Computed values

HSE06 on r²SCAN+rVV10 geometries predicts that two Sc atoms substituting for Al, paired, at the 180° domain wall on (21-30) in wurtzite AlN (kinked IDB*, kink spacing 2½ cells, migrating by kink motion, charge state 0, defect at fractional coordinates (0.333, 0.667, 0) and (-0.667, -0.333, 0) of the nonpolar parent cell, one defect per 123 Å² of wall) (remark: not checked against measurements) has an overall activation energy for the domain wall to cross the defect, easier direction of 1.572 eV, an overall barrier to wall passage through the defect, higher-barrier direction of 1.586 eV and a domain-wall motion barrier without the defect, for the same wall area of 1.497 eV. r²SCAN on r²SCAN+rVV10 geometries predicts that a vacancy of Ga paired with O in place of N at the 180° domain wall on (21-30) in wurtzite GaN (an IDB* with a kink every 2½ cells, whose step moves those kinks, charge -2, defect at (0.333, 0.667, 0) and (-0.333, 0.333, 0) of the non-polar parent's cell, one defect per 87 Å² of wall) (remark: not checked against measurements; uncorrected for its images' field, which can attract the wall) has an overall activation energy for the domain wall to cross the defect, easier direction of 1.769 eV and an overall barrier to wall passage through the defect, higher-barrier direction of 1.889 eV. PBEsol on r²SCAN+rVV10 geometries predicts that an Al_Hf + V_O complex at the (010)-plane 180° domain wall in Pca2₁ orthorhombic HfO2 (no sign change of the tetragonal X2⁻ mode, polar layers in register, net charge +1, defect at fractional positions (0, 0, 0) and (-0.25, -0.25, 0.25) of the nonpolar parent, O site with CN = 3, wall area 53 Å² per defect, wall migration by the shift-inside path (O stays in its cation tetrahedron)) (remark: not checked against measurements; the wall slides freely from some places; uncorrected for its images' field, which can attract the wall) has an overall activation energy for the domain wall to cross the defect, easier direction of 1.377 eV and an overall barrier to wall passage through the defect, higher-barrier direction of 1.412 eV. r²SCAN on r²SCAN+rVV10 geometries gives an La_Zr + V_O complex at the (100)-plane 180° domain wall in Pca2₁ orthorhombic ZrO2 (with the tetragonal pattern reversed and the polar layers in register, charge +1, defect at (0, 0, 0) and (0.25, -0.25, -0.25) of the non-polar parent's cell, 3-fold O site, one defect per 51 Å² of wall, wall moving with oxygen crossing the cation plane) (remark: not checked against measurements; the wall slides freely from some places; uncorrected for its images' field, which can attract the wall) an overall activation energy for the domain wall to cross the defect, easier direction of 0.995 eV and an overall barrier to wall passage through the defect, higher-barrier direction of 1.232 eV. r²SCAN+rVV10 gives an O vacancy at the 180° domain boundary on the (010) plane in polar Pca2₁ HfO2 (with the tetragonal pattern kept and the polar layers in register, at -1% biaxial strain across the polar axis, charge +2, defect at (0.25, 0.25, 0.25) of the non-polar parent's cell, 4-fold O site, one defect per 53 Å² of wall, wall moving with oxygen staying in its cation tetrahedron) (remark: not checked against measurements; the wall slides freely from some places; uncorrected for its images' field, which can attract the wall) an overall activation energy for the domain wall to cross the defect, easier direction of 1.103 eV and an overall barrier to wall passage through the defect, higher-barrier direction of 1.103 eV. HSE06 on r²SCAN+rVV10 geometries gives the 180° (11-20) domain wall in wurtzite AlN containing a V_Al–O_N defect complex (armchair wall between inversion domains, defect charge -2, coordinates (0.333, 0.667, 0) and (-0.333, 0.333, 0) referred to the nonpolar parent cell, one complex in 107 Å² of wall, propagation under a planar-wall constraint) (remark: not checked against measurements; uncorrected for its images' field, which can attract the wall) an overall activation energy for the domain wall to cross the defect, easier direction of 2.423 eV and an overall barrier to wall passage through the defect, higher-barrier direction of 2.500 eV. LDA on r²SCAN+rVV10 geometries gives an Y_Hf + V_O complex at the (100)-plane 180° domain wall in Pca2₁ orthorhombic HfO2 (with the tetragonal pattern reversed and the polar layers in register, charge +1, defect at (0, 0, 0) and (-0.25, -0.25, 0.25) of the non-polar parent's cell, 3-fold O site, one defect per 51 Å² of wall, wall moving with oxygen crossing the cation plane) (remark: not checked against measurements; the wall slides freely from some places; uncorrected for its images' field, which can attract the wall) an overall activation energy for the domain wall to cross the defect, easier direction of 1.220 eV and an overall barrier to wall passage through the defect, higher-barrier direction of 1.258 eV. HSE06 on r²SCAN+rVV10 geometries gives an Al_Hf + V_O complex at the (100)-plane 180° domain wall in Pca2₁ orthorhombic Hf0.5Zr0.5O2 (with the tetragonal pattern reversed and the polar layers in register, cations ordered in planes that alternate along c, charge +1, defect at (0, 0, 0) and (-0.25, -0.25, 0.25) of the non-polar parent's cell, 3-fold O site, one defect per 51 Å² of wall, wall moving with oxygen crossing the cation plane) (remark: not checked against measurements; the wall slides freely from some places; a well on the path isn't counted; uncorrected for its images' field, which can attract the wall) an overall activation energy for the domain wall to cross the defect, easier direction of 0.920 eV and an overall barrier to wall passage through the defect, higher-barrier direction of 1.079 eV. r²SCAN+rVV10 predicts that (Sc_Ga, V_N) defect pair at the 180° domain wall parallel to (10-10) in hexagonal wurtzite GaN (IDB*-type inversion domain wall (zigzag), defect in the +1 charge state at (0.333, 0.667, 0) and (-0.333, 0.333, 0) of the non-polar reference cell, areal defect density 1/99 Å⁻², flat-wall migration) (remark: not checked against measurements; uncorrected for its images' field, which can attract the wall) has an overall activation energy for the domain wall to cross the defect, easier direction of 3.852 eV and an overall barrier to wall passage through the defect, higher-barrier direction of 3.867 eV. LDA on r²SCAN+rVV10 geometries gives substitutional F_O defect at the (100) 180° domain wall of Pca2_1 HfO2 (with the tetragonal pattern reversed and the polar layers in register, charge +1, defect at (0.25, 0.75, 0.25) of the non-polar parent's cell, 3-fold O site, one defect per 51 Å² of wall, wall moving with oxygen crossing the cation plane) (remark: not checked against measurements; the wall slides freely from some places; uncorrected for its images' field, which can attract the wall) an overall activation energy for the domain wall to cross the defect, easier direction of 0.407 eV and an overall barrier to wall passage through the defect, higher-barrier direction of 0.413 eV. HSE06 on r²SCAN+rVV10 geometries gives Mg in place of Al paired with O in place of N at the 180° domain wall on (21-30) in wurtzite AlN (an IDB* with a kink every 2½ cells, whose step moves those kinks, charge 0, defect at (0.333, 0.667, 0) and (-0.333, 0.333, 0) of the non-polar parent's cell, one defect per 82 Å² of wall) (remark: not checked against measurements) an overall activation energy for the domain wall to cross the defect, easier direction of 1.224 eV, an overall barrier to wall passage through the defect, higher-barrier direction of 1.266 eV and a domain-wall motion barrier without the defect, for the same wall area of 1.011 eV. HSE06 on r²SCAN+rVV10 geometries predicts that Si in place of Hf at the 180° domain wall on (100) in polar orthorhombic (Pca21) HfO2 (with the tetragonal pattern kept and the polar layers in register, charge 0, defect at (0, 0, 0) of the non-polar parent's cell, one defect per 51 Å² of wall, wall moving with oxygen staying in its cation tetrahedron) (remark: not checked against measurements; the fixed cell favours places midway through a step; depends on the cell's width) has an overall activation energy for the domain wall to cross the defect, easier direction of 1.032 eV and an overall barrier to wall passage through the defect, higher-barrier direction of 1.038 eV. r²SCAN+rVV10 gives tetragonal PbTiO3:F (F_O at a head-to-tail 90° DW, wall plane (101)) (defect charge +1, position (0, 0.5, 0.5) in the cell of the nonpolar reference structure, wall area per defect 89 Å²) (remark: not checked against measurements; the periodic cell distorts the wall's potential step; uncorrected for its images' field, which can attract the wall; a lower bound) an overall activation energy for the domain wall to cross the defect, easier direction of 0.075 eV and an overall barrier to wall passage through the defect, higher-barrier direction of 0.092 eV. r²SCAN on r²SCAN+rVV10 geometries gives a vacancy of O at the head-to-tail 90° domain wall on (101) in tetragonal PbTiO3 (defect charge +2, position (0.5, 0, 0.5) in the cell of the nonpolar reference structure, wall area per defect 89 Å²) (remark: not checked against measurements; the periodic cell distorts the wall's potential step; uncorrected for its images' field, which can attract the wall; a lower bound) an overall activation energy for the domain wall to cross the defect, easier direction of 0.301 eV and an overall barrier to wall passage through the defect, higher-barrier direction of 0.415 eV.